Relaxed structures from a DFT study of S on Sb's site at the Sb core of the 30° Shockley partial in AlSb (F-43m)

They can include metastable forms and reference structures, such as a clean host or a free molecule. Learned potentials proposed many of the starting structures, and made any amorphous part.

The defect in the dipole's cell (Al288SSb287, charge -2, net moment 1 μB), relaxed in r2SCAN:
576
Lattice="23.3494 -21.4254 1.0394 22.1577 21.4254 -0.9375 0 0 17.4789" pbc="T T T"
Sb 13.612 10.239 -0.404
Al 16.152 11.124 -0.264
Al 31.301 11.181 -0.32
Sb 18.716 6.67 -0.216
Sb 26.312 6.679 -0.177
Al 21.247 7.558 -0.178
Al 28.826 7.575 -0.234
Sb 21.231 10.235 -0.189
Sb 28.798 10.249 -0.233
Al 23.758 11.129 -0.181
Sb 16.183 13.808 -0.233
Al 18.723 14.694 -0.152
Al 26.297 14.707 -0.165
Al 26.381 4.005 -0.12
Sb 23.773 13.806 -0.139
Sb 18.791 17.371 -0.058
Sb 26.34 17.38 -0.08
Al 16.392 0.431 0.025
Al 21.332 18.278 -0.027
Sb 13.882 -0.483 0.076
Al 14.088 -3.142 0.288
Al 29.267 -3.118 0.251
Sb 31.912 -7.563 0.419
Sb 34.464 -3.909 0.416
Al 11.635 -6.664 0.515
Al 34.445 -6.616 0.522
Sb 11.587 -3.988 0.541
Sb 9.137 -7.586 0.664
Al 6.704 -3.138 0.812
Al 37.026 -3.065 0.913
Sb 6.941 -0.467 0.936
Al 4.431 0.448 1.02
Sb 44.878 -0.466 1.178
Al 42.388 0.448 1.242
Sb 4.641 3.121 1.318
Sb 37.193 -0.404 1.372
Al 7.217 3.955 1.387
Sb 7.254 6.653 1.479
Al 37.577 4.084 1.621
Sb 37.618 6.746 1.661
Al 9.795 7.537 1.69
Sb 12.409 3.038 1.818
Sb 35.069 3.262 1.813
Al 32.584 7.635 1.808
Sb 32.567 10.294 1.836
Al 12.344 11.164 1.756
Sb 14.901 6.66 1.865
Sb 30.092 6.687 1.941
Sb 17.428 10.238 1.934
Al 14.933 3.971 1.951
Al 30.154 4.011 2.005
Sb 22.523 6.671 2.014
Al 17.434 7.556 1.956
Al 25.044 7.562 2.008
Sb 25.017 10.235 2.001
Al 19.961 11.127 1.993
Al 27.535 11.131 1.962
Sb 19.984 13.806 2.034
Sb 27.535 13.8 2.007
Sb 32.739 -0.451 2.12
Sb 20.067 3.111 2.056
Sb 27.649 3.111 2.068
Al 22.587 3.997 2.074
Al 22.515 14.702 2.055
Sb 22.573 17.378 2.147
Al 25.103 18.291 2.127
Sb 17.716 -0.455 2.211
Sb 25.297 -0.459 2.214
Al 20.218 0.438 2.196
Al 27.807 0.437 2.179
Al 12.585 0.373 2.264
Sb 20.399 -18.297 2.4
Al 22.924 -17.394 2.364
Sb 22.993 -14.717 2.445
Al 22.989 -6.689 2.446
Sb 22.926 -4.015 2.369
Al 17.858 -3.125 2.381
Al 25.446 -3.13 2.376
Al 17.972 -13.802 2.508
Al 25.524 -13.827 2.455
Sb 17.976 -11.133 2.533
Sb 25.548 -11.148 2.483
Al 28.083 -10.267 2.531
Al 20.493 -10.248 2.484
Sb 20.469 -7.575 2.463
Sb 28.073 -7.587 2.499
Al 15.418 -6.698 2.532
Sb 15.364 -4.033 2.467
Sb 30.563 -4.012 2.478
Al 33.089 -3.076 2.532
Al 30.605 -6.691 2.579
Al 35.053 0.722 2.621
Sb 33.166 -11.187 2.682
Al 12.929 -10.254 2.651
Sb 12.908 -7.591 2.665
Sb 35.716 -7.56 2.739
Al 10.399 -3.109 2.812
Al 7.889 -6.719 2.878
Al 38.266 -6.704 2.981
Sb 7.912 -4.066 2.964
Sb 38.325 -4.023 3.073
Al 40.889 -3.145 3.175
Sb 3.13 -0.45 3.196
Al 8.14 0.432 3.184
Al 0.626 0.45 3.277
Sb 41.144 -0.474 3.408
Sb 10.496 -0.583 3.506
Al 38.649 0.402 3.512
Sb 8.467 3.09 3.599
Sb 38.799 3.104 3.755
Al 11.056 3.896 3.933
Sb 11.067 6.607 3.905
Al 36.361 7.634 3.859
Al 33.865 4.188 4.008
Sb 33.826 6.827 4
Al 13.599 7.543 4.023
Sb 13.611 10.243 3.967
Al 31.307 11.145 4.049
Al 28.828 7.57 4.133
Sb 28.795 10.239 4.135
Al 16.15 11.133 4.107
Sb 16.176 13.819 4.14
Sb 16.264 3.097 4.164
Sb 31.422 3.112 4.177
Al 18.782 4 4.225
Al 26.377 3.997 4.247
Sb 18.725 6.676 4.154
Sb 26.314 6.671 4.19
Al 21.251 7.561 4.193
Sb 21.231 10.237 4.18
Al 23.756 11.129 4.19
Sb 23.767 13.804 4.231
Al 18.718 14.7 4.222
Al 26.289 14.704 4.205
Al 31.516 0.415 4.329
Sb 23.866 3.106 4.27
Sb 18.779 17.378 4.324
Sb 26.333 17.377 4.291
Al 21.32 18.283 4.346
Sb 14.035 -0.479 4.414
Sb 21.51 -0.453 4.393
Sb 29.016 -0.459 4.409
Al 16.504 0.429 4.416
Al 24.017 0.434 4.384
Sb 24.175 -18.295 4.537
Al 26.72 -17.4 4.55
Al 21.646 -3.124 4.541
Al 19.145 -17.399 4.602
Sb 26.788 -14.72 4.636
Al 21.733 -13.824 4.637
Sb 24.258 -7.581 4.641
Al 19.199 -6.686 4.646
Sb 19.138 -4.015 4.569
Sb 26.728 -4.024 4.585
Al 29.253 -3.123 4.628
Sb 19.213 -14.719 4.677
Al 29.337 -13.854 4.7
Sb 29.364 -11.161 4.724
Sb 21.75 -11.146 4.667
Al 24.276 -10.258 4.664
Al 16.715 -10.246 4.728
Sb 16.689 -7.58 4.71
Al 26.787 -6.699 4.669
Al 14.105 -3.145 4.659
Sb 14.201 -11.134 4.818
Al 31.902 -10.261 4.844
Sb 31.916 -7.562 4.788
Sb 34.482 -3.908 4.781
Al 11.675 -6.774 4.903
Al 34.451 -6.616 4.889
Sb 11.65 -4.139 4.909
Sb 9.146 -7.623 5.032
Al 6.691 -3.124 5.169
Al 35.11 0.723 5.238
Al 37.066 -3.098 5.262
Sb 6.806 -0.444 5.333
Al 4.34 0.462 5.427
Sb 44.847 -0.458 5.553
Al 42.343 0.446 5.636
Sb 37.423 -0.471 5.723
Sb 4.62 3.133 5.697
Al 7.19 3.998 5.774
Sb 7.243 6.683 5.866
Al 37.602 4.091 5.957
Sb 37.623 6.754 6.025
Sb 35.112 3.24 6.136
Al 9.796 7.535 6.058
Al 12.342 11.169 6.127
Sb 12.403 3.026 6.167
Sb 14.898 6.653 6.23
Al 32.577 7.635 6.215
Sb 32.567 10.288 6.226
Al 14.931 3.962 6.308
Al 30.142 4.01 6.344
Sb 30.085 6.685 6.313
Al 17.431 7.553 6.323
Sb 17.426 10.234 6.301
Al 27.532 11.121 6.331
Sb 20.078 3.113 6.428
Sb 27.638 3.108 6.439
Al 22.594 3.998 6.447
Sb 22.527 6.672 6.384
Al 25.046 7.559 6.376
Sb 25.014 10.231 6.37
Al 19.959 11.122 6.362
Sb 19.981 13.799 6.402
Sb 27.527 13.789 6.373
Al 22.51 14.697 6.424
Sb 32.954 -0.39 6.473
Al 12.651 0.359 6.543
Sb 22.565 17.372 6.513
Al 25.09 18.285 6.492
Sb 17.784 -0.458 6.607
Sb 25.26 -0.463 6.601
Al 20.268 0.442 6.58
Al 27.76 0.434 6.578
Al 22.915 -17.395 6.733
Sb 22.919 -4.016 6.742
Al 25.438 -3.133 6.75
Sb 20.387 -18.297 6.772
Sb 22.99 -14.716 6.813
Al 25.522 -13.824 6.822
Sb 20.464 -7.573 6.836
Al 22.984 -6.69 6.818
Sb 15.383 -4.038 6.834
Sb 30.587 -3.99 6.843
Al 17.877 -3.129 6.755
Al 17.977 -13.799 6.876
Sb 17.975 -11.13 6.906
Sb 25.549 -11.144 6.851
Al 28.087 -10.263 6.898
Al 20.492 -10.246 6.856
Sb 28.083 -7.579 6.866
Al 15.429 -6.704 6.906
Al 30.617 -6.675 6.946
Al 33.12 -3.041 6.889
Al 12.945 -10.305 7.036
Sb 33.167 -11.188 7.054
Sb 12.944 -7.661 7.054
Sb 35.713 -7.556 7.112
Al 10.415 -3.259 7.125
Al 7.88 -6.737 7.232
Sb 7.891 -4.083 7.318
Al 38.26 -6.698 7.362
Sb 38.308 -4.015 7.471
Al 40.87 -3.132 7.557
Sb 10.448 -0.664 7.557
Sb 3.071 -0.458 7.586
Al 8.063 0.424 7.554
Al 0.596 0.457 7.649
Sb 41.065 -0.454 7.821
Al 38.558 0.479 7.966
Sb 8.468 3.075 7.959
Sb 38.783 3.156 8.139
Al 36.365 7.611 8.241
Al 11.063 3.879 8.294
Sb 11.068 6.595 8.271
Sb 13.61 10.24 8.335
Al 33.863 4.061 8.353
Sb 33.851 6.731 8.362
Al 13.599 7.539 8.387
Al 31.297 11.158 8.418
Sb 16.262 3.098 8.528
Sb 31.386 3.136 8.537
Sb 18.724 6.676 8.522
Al 28.823 7.563 8.507
Sb 28.793 10.233 8.505
Al 16.151 11.125 8.475
Sb 16.182 13.809 8.507
Al 31.598 0.472 8.617
Sb 23.867 3.106 8.646
Al 18.78 3.999 8.591
Al 26.379 3.999 8.622
Sb 26.308 6.672 8.564
Al 21.251 7.561 8.562
Sb 21.23 10.237 8.551
Al 23.755 11.128 8.559
Sb 23.764 13.803 8.601
Al 18.722 14.695 8.589
Al 26.285 14.703 8.569
Sb 29.088 -0.451 8.744
Sb 18.788 17.372 8.684
Sb 26.327 17.376 8.654
Al 21.327 18.28 8.715
Sb 14.034 -0.473 8.765
Sb 21.5 -0.455 8.799
Al 16.504 0.429 8.769
Al 24.003 0.433 8.779
Sb 24.165 -18.29 8.908
Al 26.705 -17.388 8.922
Al 21.645 -3.126 8.919
Al 19.147 -17.393 8.979
Sb 19.212 -14.713 9.049
Sb 26.782 -14.71 9.009
Al 21.734 -13.822 9.009
Sb 21.753 -11.144 9.037
Al 24.279 -10.257 9.034
Sb 24.262 -7.579 9.009
Al 19.197 -6.689 9.025
Al 26.793 -6.697 9.037
Sb 19.137 -4.017 8.952
Sb 26.737 -4.019 8.952
Al 14.11 -3.141 9.011
Al 29.264 -3.118 8.991
Al 29.328 -13.836 9.082
Sb 29.36 -11.15 9.099
Al 16.71 -10.253 9.104
Sb 16.686 -7.585 9.092
Sb 14.198 -11.152 9.219
Al 31.901 -10.261 9.214
Sb 31.913 -7.563 9.159
Sb 34.465 -3.908 9.156
Al 11.685 -6.813 9.255
Al 34.445 -6.615 9.262
Sb 11.678 -4.189 9.257
Sb 9.141 -7.616 9.394
Al 6.683 -3.124 9.528
Al 37.028 -3.064 9.653
Sb 6.765 -0.442 9.731
Al 4.301 0.463 9.795
Sb 44.877 -0.465 9.935
Al 42.387 0.447 9.989
Sb 37.199 -0.403 10.111
Sb 4.61 3.133 10.061
Al 7.187 3.984 10.133
Sb 7.241 6.672 10.234
Al 37.579 4.084 10.366
Sb 37.619 6.746 10.413
Al 9.795 7.526 10.424
Sb 12.421 3.042 10.546
Al 12.343 11.162 10.496
Sb 35.07 3.263 10.554
Sb 14.903 6.666 10.598
Al 32.584 7.632 10.551
Sb 32.567 10.291 10.58
Al 14.94 3.98 10.673
Al 30.154 4.009 10.747
Sb 30.092 6.685 10.684
Al 17.436 7.558 10.692
Al 25.042 7.559 10.749
Sb 17.428 10.239 10.673
Sb 25.013 10.231 10.74
Al 19.961 11.127 10.734
Al 27.532 11.123 10.698
Sb 27.528 13.791 10.737
Sb 10.342 -0.654 10.837
Sb 20.065 3.11 10.799
Sb 27.649 3.11 10.81
Al 22.585 3.995 10.817
Sb 22.521 6.67 10.756
Sb 19.982 13.805 10.775
Al 22.513 14.701 10.796
Sb 32.741 -0.45 10.859
Al 12.735 0.388 10.928
Al 27.806 0.437 10.923
Sb 22.569 17.377 10.889
Al 25.098 18.289 10.862
Sb 17.713 -0.454 11.007
Sb 25.297 -0.459 10.963
Al 20.216 0.439 10.969
Sb 20.396 -18.297 11.142
Al 22.919 -17.393 11.108
Sb 22.926 -4.016 11.115
Al 17.865 -3.125 11.13
Al 25.446 -3.131 11.119
Sb 22.992 -14.716 11.186
Al 25.522 -13.825 11.199
Sb 25.547 -11.147 11.224
Al 20.494 -10.248 11.227
Sb 20.47 -7.575 11.209
Sb 28.073 -7.587 11.24
Al 22.989 -6.69 11.189
Sb 15.368 -4.028 11.203
Sb 30.563 -4.012 11.217
Al 17.973 -13.803 11.251
Sb 17.976 -11.133 11.279
Al 28.083 -10.268 11.276
Al 15.417 -6.696 11.28
Al 30.605 -6.691 11.319
Al 33.089 -3.076 11.271
Sb 33.167 -11.194 11.422
Al 12.935 -10.269 11.423
Al 10.4 -3.212 11.4
Al 35.056 0.722 11.359
Sb 12.918 -7.611 11.459
Sb 35.716 -7.561 11.479
Al 7.881 -6.736 11.594
Al 38.265 -6.705 11.722
Sb 7.897 -4.084 11.668
Sb 38.324 -4.024 11.815
Al 40.889 -3.146 11.919
Al 8.188 0.408 11.893
Sb 3.104 -0.456 11.995
Al 0.609 0.451 12.052
Sb 41.146 -0.477 12.156
Al 38.651 0.398 12.256
Sb 8.48 3.068 12.316
Sb 38.801 3.099 12.498
Sb 11.069 6.597 12.643
Al 36.362 7.637 12.614
Al 11.054 3.883 12.66
Al 33.867 4.189 12.749
Sb 33.826 6.829 12.743
Sb 13.61 10.237 12.707
Al 13.599 7.536 12.759
Al 16.148 11.128 12.848
Al 31.31 11.158 12.788
Sb 16.241 3.098 12.9
Sb 31.424 3.113 12.918
Sb 18.716 6.669 12.894
Sb 26.316 6.676 12.931
Al 21.246 7.557 12.934
Al 28.83 7.578 12.874
Sb 21.23 10.233 12.92
Sb 28.799 10.25 12.874
Al 23.756 11.128 12.93
Sb 16.176 13.815 12.882
Al 26.295 14.703 12.939
Sb 23.866 3.108 13.012
Al 18.771 3.992 12.965
Al 26.378 4 12.988
Sb 23.771 13.804 12.97
Al 18.718 14.697 12.964
Sb 26.338 17.376 13.021
Sb 29.022 -0.459 13.149
Al 24.016 0.435 13.135
Al 31.52 0.416 13.069
Sb 18.78 17.374 13.066
Al 21.322 18.281 13.09
Sb 13.883 -0.479 13.213
Sb 21.506 -0.453 13.156
Al 16.396 0.431 13.169
Sb 24.171 -18.293 13.284
Al 19.145 -17.401 13.345
Al 26.715 -17.396 13.297
Sb 19.135 -4.014 13.321
Sb 26.731 -4.025 13.326
Al 21.645 -3.124 13.287
Sb 19.215 -14.721 13.418
Sb 26.786 -14.717 13.384
Al 21.734 -13.825 13.379
Sb 21.753 -11.148 13.408
Al 24.277 -10.259 13.406
Sb 24.261 -7.583 13.381
Al 19.2 -6.685 13.393
Al 26.789 -6.699 13.41
Al 14.098 -3.141 13.381
Al 29.255 -3.122 13.368
Al 29.335 -13.854 13.458
Sb 29.364 -11.162 13.472
Al 16.714 -10.241 13.473
Sb 16.687 -7.574 13.459
Sb 31.916 -7.564 13.527
Sb 34.481 -3.91 13.52
Sb 14.201 -11.129 13.59
Al 31.902 -10.264 13.583
Al 11.64 -6.682 13.641
Al 34.45 -6.618 13.628
Sb 11.6 -4.006 13.636
Sb 9.14 -7.604 13.763
Al 6.7 -3.143 13.882
Al 37.064 -3.101 14.003
Al 35.11 0.722 13.975
Sb 6.921 -0.473 14.081
Al 4.423 0.451 14.175
Sb 44.84 -0.462 14.32
Al 42.338 0.445 14.39
Sb 4.643 3.126 14.432
Sb 37.42 -0.474 14.463
Al 7.223 3.957 14.512
Sb 7.255 6.652 14.612
Al 37.603 4.085 14.699
Sb 37.628 6.746 14.767
Al 9.798 7.533 14.794
Sb 12.345 2.974 14.93
Sb 35.112 3.238 14.876
Al 12.343 11.165 14.866
Sb 14.876 6.622 14.971
Al 32.579 7.647 14.955
Sb 17.418 10.219 15.04
Sb 32.565 10.305 14.968
Al 14.899 3.922 15.051
Al 30.145 4.017 15.083
Sb 22.528 6.675 15.124
Sb 30.088 6.694 15.053
Al 17.415 7.532 15.063
Al 25.049 7.568 15.115
Sb 25.026 10.244 15.109
Al 19.954 11.114 15.102
Al 27.546 11.146 15.07
Sb 19.983 13.794 15.142
Sb 27.553 13.823 15.111
Sb 32.956 -0.391 15.213
Sb 20.069 3.112 15.168
Sb 27.642 3.112 15.178
Al 22.591 3.999 15.186
Al 22.514 14.694 15.164
Al 25.109 18.282 15.231
Sb 25.271 -0.462 15.34
Al 20.216 0.44 15.321
Al 27.768 0.438 15.317
Sb 22.578 17.371 15.253
Sb 17.707 -0.453 15.351
Al 12.494 0.303 15.382
Sb 20.388 -18.299 15.515
Al 22.916 -17.396 15.479
Sb 22.923 -4.018 15.483
Al 17.856 -3.124 15.496
Al 25.441 -3.132 15.489
Sb 22.991 -14.717 15.557
Al 17.979 -13.8 15.615
Al 25.522 -13.826 15.569
Sb 17.979 -11.131 15.645
Sb 25.55 -11.146 15.593
Al 28.086 -10.261 15.642
Al 20.495 -10.248 15.596
Sb 20.469 -7.576 15.576
Sb 28.084 -7.578 15.608
Al 15.415 -6.689 15.647
Al 22.988 -6.691 15.558
Sb 15.355 -4.021 15.577
Sb 30.589 -3.991 15.582
Al 33.12 -3.042 15.629
Al 30.618 -6.676 15.685
Sb 33.167 -11.19 15.792
Al 12.926 -10.24 15.781
Sb 12.902 -7.572 15.803
Al 10.396 -3.033 15.844
S 10.397 -0.692 15.795
Sb 35.712 -7.559 15.852
Al 7.913 -6.693 15.97
Al 38.259 -6.7 16.102
Sb 7.92 -4.018 16.052
Sb 38.306 -4.017 16.211
Al 8.319 0.327 16.248
Al 40.868 -3.135 16.298
Sb 3.128 -0.462 16.324
Al 0.636 0.453 16.392
Sb 41.054 -0.457 16.565
Al 38.55 0.476 16.707
Sb 8.536 3.008 16.69
Sb 38.783 3.152 16.879
Sb 11.07 6.616 17.014
Al 36.362 7.619 16.97
Al 11.079 3.914 17.062
Al 33.863 4.063 17.091
Sb 33.851 6.734 17.099
Al 13.604 7.54 17.132
Sb 16.241 3.099 17.273
Sb 31.387 3.138 17.275
Al 18.771 3.992 17.331
Al 31.602 0.474 17.356
Sb 23.869 3.109 17.382
Sb 21.499 -0.455 17.514
Sb 29.094 -0.45 17.483
Al 24.003 0.436 17.507
Sb 24.18 -18.293 17.646
Al 19.146 -17.393 17.719
Al 26.724 -17.401 17.66
Sb 26.789 -14.72 17.748
Al 21.734 -13.823 17.749
Sb 24.265 -7.579 17.749
Sb 19.131 -4.017 17.684
Sb 26.74 -4.018 17.691
Al 21.641 -3.126 17.653
Sb 19.213 -14.715 17.788
Al 29.335 -13.846 17.818
Sb 29.362 -11.157 17.837
Sb 21.755 -11.145 17.776
Al 16.71 -10.25 17.837
Al 24.28 -10.256 17.774
Sb 16.684 -7.582 17.821
Al 19.196 -6.689 17.757
Al 26.794 -6.695 17.776
Sb 14.195 -11.14 17.937
Al 31.901 -10.262 17.952
